Calculated properties

r2SCAN+rVV10 run on surface of amorphous InGaZnO₄, initially clean, on which O atoms at an areal density of 1.7 nm⁻² have each been replaced with 2 F, 1.16 nm² slab cell (remark: from a provisional projection; one patch of a glass that a learned potential made) finished: initial mean ICOHP of intact Zn–O backbonds, surface Zn later bonded to 1 added F = -2.29 eV, back-bond strength as mean ICOHP after modification, intact Zn–O bonds of surface Zn bonded to 1 added F = -2.10 eV
r²SCAN run on stack of HfO2/SiO2 on Si0.5Ge0.5(001) strained to Si, interface 3, the second interface of SiO2 with HfO2 (remark: one small model of the interface; the alloy is an ordered stand-in; the same calculation in HSE06 missed its lab check) finished: VBO, E_VBM(a-SiO₂) − E_VBM(a-HfO₂) = -0.55 eV, ΔE_C = E_C(a-HfO₂) − E_C(a-SiO₂) = -1.37 eV
r2SCAN ΔSCF on r2SCAN+rVV10 geometries run on clean monoclinic ZrO₂(1̄11) surface, Hf atom (in Cl2Hf; bonded to 2 Cl, and to 3 O of the surface) of the adsorbed product of the step HfCl3* → HfCl2* + Cl* (earlier: HfCl4 dissociates at its bond to Cl), at a coverage of 0.75/nm² (remark: not checked against measurements; the product may have lower forms; less sure for a transition metal in a compound) finished: Hf 4f7/2 BE shift from Hf with 4 bonded Cl neighbors in HfCl₄ vapor = -2.34 eV, Hf 4f7/2 binding-energy shift excluding final-state relaxation, relative to Hf coordinated to 4 Cl in gaseous HfCl₄ = -1.13 eV, Hf 4f7/2 BE shift due to final-state effects, referenced to Hf with 4 bonded Cl neighbors in HfCl₄ vapor = -1.21 eV
optB88-vdW//r2SCAN+rVV10 run on a-SiO₂ (4.1 OH/nm²), reaction O-H* + SiMe2(nBu)(NMe2) → O-SiMe2(nBu)* + HNMe2 (SiMe2(nBu)(NMe2) = butyl(dimethylamino)dimethylsilane), in-plane cell area 1.45 nm² (remark: not checked against measurements; one patch of a glass that a learned potential made; the slab has a lower form) finished: ΔE, separated reactants → separated products = -1.33 eV